formula  symmetry  system  method  result
orthorhombic ordered In0.75Ga0.25P0.5As0.5  Amm2, no. 38  shear strain of +2.25% between the [100] and [010] directions  GW (G0W0@HSE06)  calculated bandgap energy 0.94 eV
rhombohedral RhS6Sc3  R-3, no. 148  -  PBEsol  mean atomic volume 19.0 Å3/atom
tetragonal ordered YGa0.5Al0.5  P4/mmm, no. 123  -  PET-OMAD-S (machine-learned potential)  shear modulus (VRH average) 34.48 GPa; Young's modulus (Voigt–Reuss–Hill average) 87.59 GPa; C11 84.82 GPa; C12 53.07 GPa; C13 53.17 GPa; C33 82.93 GPa
rhombohedral Ba2PdSe  R-3m, no. 166  -  r2SCAN  me* 0.32 m_e